Simulation summary

| Compound | Symmetry | Case | Functional | Remark | Result |
|---|---|---|---|---|---|
| scission of surface-bound CHCHO into surface-bound HCO and CH on Rh(111) | - | - | optB88-vdW//rev-vdW-DF2 | the same calculation in rev-vdW-DF2 missed its lab check | activation energy from the adsorbed reactant 0.64 eV |
| rutile TiO2 with 1 Ti replaced by Sc and 1 interstitial hydrogen in a supercell of 16 formula units | - | lowest-energy configuration found, relaxed to zero stress, space group P1, ideal rutile axes with a ≤ b, single domain at 0 K and constant strain | DFT (LDA) | the same calculation in r2SCAN+rVV10 missed its lab check; the rutile cell can't hold a distortion that may lower it; functionals disagree on how polar it is; the cell is polar, so this may be a frozen ferroelectric's response; undoped rutile TiO2 comes out much too soft | ⟨ε_s⟩ 171; a-axis static dielectric constant 115; zero-frequency dielectric constant for E ∥ b 140; static relative permittivity along the c axis 259 |
| amorphous GaZnO_x (Ga/Zn = 1/2) | - | O atom (bonded to 1 Ga and 3 Zn; 3.47 Å from the defect) at interstitial H (charge -1; as a hydroxyl; nearest metals Ga at 2.4 Å, Zn at 2.5 Å, Zn at 2.5 Å, Zn at 2.6 Å and Zn at 3.0 Å) | HSE06 on r2SCAN geometries | such values missed their lab check; a learned potential made the glass; it may ionize in a larger cell; metals trap two of the electrons, and in HSE06 such forms are almost never as stable as charge +1 | nuclear quadrupole coupling constant C_Q of ¹⁷O -2.71 MHz |
| wurtzite ZnO | P63mc | Ag on Zn's site, charge -1, atom: O with 3 Zn at 1.91 to 1.92 Å and 1 Ag at 2.30 Å, 2.3 Å from the defect | r2SCAN ΔSCF | such values missed their lab check | binding-energy shift of the O 1s photoemission peak from its position in the defect-free material -1.06 eV; initial-state term of ΔE_B(O 1s) (defective minus perfect crystal) -0.97 eV; ΔE_B(O 1s) due to final-state effects (vs. the pristine host) -0.09 eV |
| wurtzite GaN doped with 4.17% Sc on the cation sites | - | stress-free, Ga46Sc2N48 SQS supercell, one configuration, monodomain | DFT-PBEsol | not checked against measurements | e33 0.83 C/m²; e31 -0.44 C/m²; e15 -0.29 C/m²; e31,f -0.66 C/m² |
| isolated system of one neutral barium atom and one neutral osmium atom | - | spin treatment: unrestricted, state: lowest found | scalar-relativistic r2SCAN | - | mean-square total spin ⟨S²⟩ at a distance of 0.9 Å 2.00; mean-square total spin ⟨S²⟩ at a distance of 1 Å 0.12; mean-square total spin ⟨S²⟩ at a distance of 1.1 Å 0.00; mean-square total spin ⟨S²⟩ at a distance of 1.2 Å 0.00; mean-square total spin ⟨S²⟩ at a distance of 1.3 Å 0.00; mean-square total spin ⟨S²⟩ at a distance of 1.4 Å 0.00 |
| cubic tungsten (W) | Im-3m | jump of one solute Zr atom into a neighboring W vacancy, jump vector (0.5, 0.5, 0.5) in fractional coordinates, jump length 2.74 Å | RPBE + a wind-force scattering model | the same calculation in r2SCAN missed its lab check; its sign is often wrong in transition metals | electromigration wind-force coefficient K, Z*_wind × ρ, with j parallel to the jump vector (negative = force in the direction of electron flow) 50 uOhm cm |
| amorphous Na2Si2O5 | - | reaction Si-O + H2O → Si-OH + H-O of one molecule with one Si-O bond, at one 1.58 Å bond picked as typical, with the attacked Si bonded to 4 O, and the leaving O to 1 Si and 3 Na at angles of 92°, 108° and 132° to the bond | r2SCAN on r2SCAN+rVV10 geometries | not checked against measurements; a learned potential made the glass; other bonds change too; the search is unsure in glasses with a metal | E(pre-reaction complex) − E(empty glass) − E(free molecule) 0.32 eV |